Cu(111) (clean surface), reaction [CHO2]* + HfCp(NMe2)3 → NMe2* + [CHO2]Hf(C5H5)(NMe2)2* (HfCp(NMe2)3 = (cyclopentadienyl)tris(dimethylamido)hafnium) at a full inhibitor layer of HCOOH (bound by HCOOH → CHO2* + ½ H2; 6.7 per nm²), 1.48 nm² cell by optB88-vdW//r2SCAN+rVV10 (remark: not checked against measurements; a surface atom is drawn up, over an unknown barrier) => reaction energy (from the separated reactants to the adsorbed products) -0.47 eV
Si–C bond cleavage in the SiC or SiCO cluster model SiF3-CH(SiH3)2 by F⁻ in aqueous solution, 3 further explicit waters, etchant at 1 mol/L, associative path by PBE0-D3(BJ)/SMD//B3LYP-D4 (remark: this method missed its lab check) => Gibbs energy barrier at 25 °C (largest rise from the reactants or any minimum reached first, even off the path) 110.4 kJ/mol, log10 of the Eyring rate per bond in s⁻¹ (25 °C, 1 mol/L of etchant) -6.5
amorphous oxide with a metal composition of In:Ga:Zn = 2:1:1, O atom (neighbours Zn at 1.94 Å (which has 3 O), Zn at 1.96 Å (4 O), In at 2.16 Å (3 O), In at 2.17 Å (5 O); 2.89 Å from the defect) at an O vacancy holding one H (charge -1; as H on metal; the missing O was bonded to 3 In and 1 Zn; nearest metals Zn at 1.8 Å, In at 2.2 Å, In at 2.7 Å, In at 2.8 Å and In at 3.4 Å) by r2SCAN meta-GGA (remark: such values missed their lab check; a learned potential made the glass; it may ionize in a larger cell; metals trap two of the electrons, and in HSE06 such forms are almost never as stable as charge +1) => quadrupole coupling C_Q of ¹⁷O 1.59 MHz, field-gradient asymmetry η 0.36
bromine–osmium neutral-atom pair in isolation, lowest electronic state found, relative to the separate atoms by scalar-relativistic r2SCAN (remark: not checked against measurements) => interaction energy (0.8 Å apart) 550.9 eV, interaction energy (0.9 Å apart) 339.9 eV, interaction energy (1 Å apart) 212.4 eV
amorphous HfO2 between TiN(001) electrodes, Ti atom (bonded to 5 N at 2.03 to 2.14 Å; 2.1 Å from the defect's centre; in the electrode's outer plane) at an O vacancy (2.0 Å into the amorphous HfO2 from the electrode's outer plane) in a stack by LAK ΔSCF on r2SCAN geometries (remark: atoms' shifts narrowly missed their lab check; one small model of the interface; the stack has a lower, rebuilt form) => core-level Ti 2p3/2 binding energy (from the Fermi level, calibrated to one measured line) 454.73 eV, core-level Ti 2p binding-energy shift (relative to the mean line inside the electrode without the defect) -0.32 eV
GaAs in P63mc, slip by 1/3[2-1-10] on (0001), in the shuffle set by PBEsol on r2SCAN geometries (remark: not checked against measurements) => unstable stacking fault energy (relaxed only along the normal) 1173 mJ/m²
bond-breaking step that turns adsorbed CH3N(CH3)CH2CH2NCH3 into adsorbed CH3N(CH3)CH2CH2NCH2 plus hydrogen adatom on Ni/Si-terminated NiSi(111) by rev-vdW-DF2 (remark: this method missed its lab check) => activation barrier from the adsorbed reactant 0.83 eV
bare amorphous InGaZnO4 substrate, O atom (bonded to C and Si; O-C 1.42 Å, O-Si 1.64 Å) of intact adsorbed Si(OEt)4, coverage 0.86 per nm² by r2SCAN+rVV10 (remark: one small patch, and a learned potential made the glass; at best metastable, as a reacted form is lower) => height above the adsorbate-free surface's top heavy atom 2.2 Å